[LAK ΔSCF on r2SCAN geometries] amorphous InGaZnO4 of low density (4.75 g/cm³), O atom (neighbours Zn at 1.90 Å (which has 4 O), Zn at 1.91 Å (3 O), In at 2.03 Å (6 O); 2.78 Å from the defect) at interstitial H (charge -1; as H on metal; nearest metals Zn at 1.7 Å, In at 1.9 Å, In at 3.4 Å, Zn at 3.5 Å and Ga at 3.5 Å) (remark: not checked against measurements; a learned potential made the glass; usually not the lowest form at this charge; includes a lasting rearrangement of the glass; without the cell's charged background, about 0.2 eV higher per unit of positive charge): core-level O 1s binding-energy shift (relative to its element's mean in the defect-free film) = -1.30 eV